AgGaTeSe (Cc) (at 300 K) was studied in r²SCAN+rVV10, where its single-grain lattice thermal conductivity κl (a axis, 100 nm grain) equals 0.74 W/(m K), its single-grain lattice thermal conductivity κl (b axis, 100 nm grain) equals 0.72 W/(m K) and its phonon thermal conductivity in the c direction inside one 100 nm grain equals 0.74 W/(m K). Within r²SCAN+rVV10, Cu2InGaTe4 (I-4, no. 82) (at 300 K) is found to have a single-grain lattice thermal conductivity κl (a axis, 100 nm grain) of 4.0 W/(m K), a single-grain lattice thermal conductivity κl (b axis, 100 nm grain) of 4.0 W/(m K) and a phonon thermal conductivity in the c direction inside one 100 nm grain of 3.4 W/(m K). Cu8O7 (Cm, no. 8) (at 300 K) was studied in DFT-r2SCAN, where its single-grain lattice thermal conductivity κl (a axis, 100 nm grain) equals 4.9 W/(m K), its single-grain lattice thermal conductivity κl (b axis, 100 nm grain) equals 8.5 W/(m K) and its phonon thermal conductivity in the c direction inside one 100 nm grain equals 4.5 W/(m K). Ca2RhSbO6 (P2_1/c, no. 14) (at 600 K) was studied in DFT-r2SCAN, where its single-grain lattice thermal conductivity κl (a axis, 100 nm grain) equals 2.9 W/(m K), its single-grain lattice thermal conductivity κl (b axis, 100 nm grain) equals 3.1 W/(m K) and its phonon thermal conductivity in the c direction inside one 100 nm grain equals 2.7 W/(m K).